Calculated properties

With r2SCAN on HSE06 geometries, we obtain for vanadium incorporated on the silicon sublattice in 4H-SiC (4H polytype, charge -1, spin 1, on the quasi-cubic site of Si, about C3v symmetry, nucleus: V with 4 C at 2.02 to 2.06 Å, part of the defect and with the most spin) (remark: transition-metal guests' couplings missed their lab check; the orbital term is left out, and may be large) an isotropic part of the ⁵¹V A tensor of -19.1 MHz and a ⁵¹V anisotropic hyperfine coupling constant b (A∥ = A_iso + 2b) of 6.04 MHz.